orthorhombic TaNbW<sub>2</sub>S<sub>8</sub> [Pmm2], ε<sub>biax</sub> = +3% in the (010) plane | GFN1-xTB (tight binding) | density of states within about 0.4 eV of the Fermi energy: 0.564 states/eV per atom | E<sub>strained</sub> − E<sub>unstrained</sub>: 18.60 meV/atom | direction-averaged in-plane stress σ<sub>ip</sub> (positive for tension): 5.222 GPa